a-InGaZnO$_4$ at a low density of 5.53 g/cm³, O atom (bonded to 1 Ga and 2 Zn; 3.19 Å from the defect) at an O vacancy holding one H (charge +1; as H on metal; the missing O was bonded to 1 Ga and 2 Zn; nearest metals Zn at 2.1 Å, Ga at 2.2 Å, Zn at 2.5 Å, Zn at 3.3 Å and Ga at 3.8 Å); HSE06 on r2SCAN geometries (remark: such values missed their lab check; a learned potential made the glass; includes a lasting rearrangement of the glass); C_Q(¹⁷O): 5.50 MHz
amorphous oxide with a metal composition of In:Ga:Zn = 2:1:1, O atom (bonded to 2 In and 1 Ga; 2.94 Å from the defect) at an O vacancy (charge +2; the missing O was bonded to 1 In and 2 Ga; nearest metals Ga at 2.3 Å, In at 2.5 Å, Ga at 2.6 Å, In at 3.1 Å and In at 3.6 Å); HSE06 on r2SCAN geometries (remark: such values missed their lab check; a learned potential made the glass); C_Q(¹⁷O): 3.62 MHz